* L12 Ni3Fe: SevenNet-0 (machine-learned potential) bulk modulus 174 GPa
* Sc5InN6 (No. 12), +1% biaxial strain parallel to (001): PBEsol volume 11.5 Å³/atom
* Li7Mn4IrO12 (No. 5): r2SCAN volume 8.7 Å³/atom
* CuPt-type GaInAs2: MACE-MPA-0 (machine-learned potential) lowest optical phonon at the zone centre (negative if imaginary) 48.73 cm⁻¹
* rocksalt aluminum phosphide (No. 225): PET-OMat-S (machine-learned potential) formation energy -0.34 eV/atom; vs observed: AlP (F-43m): formation enthalpy = -166.5 kJ/mol (single crystal, 298 K)
* Mg2Ni (I4/mcm), at 20 GPa: LAK density of states within about 0.4 eV of the Fermi level 0.337 states/eV per atom
* TiNb2N3 (No. 139), uniaxial [110] strain of -1%: PBE lattice constant a 3.077 Å, lattice constant c 13.12 Å, density 7.374 g/cm³, mean distance to the nearest neighbour 2.139 Å, shortest distance from N to its first shell of neighbours 2.112 Å, longest distance from N to its first shell of neighbours 2.234 Å
* HfSiC2 (P63mc): GW (G0W0@PBEsol) calculated band gap 1.48 eV